Computed values

formula; case; functional; remark; quadrupole coupling C_Q of ¹⁷O [MHz]
amorphous InGaZnO4 quenched at 270 K/ps; "O atom (bonded to 1 In, 1 Ga and 1 Zn; 2.58 Å from the defect) at interstitial H (charge -1; as a hydroxyl; nearest metals Ga at 2.2 Å, Ga at 2.3 Å, Ga at 2.6 Å, Zn at 2.7 Å and Ga at 2.8 Å)"; LAK on r²SCAN geometries; "such values missed their lab check; a learned potential made the glass; metals trap two of the electrons, and in HSE06 such forms are almost never as stable as charge +1; includes a lasting rearrangement of the glass"; 3.93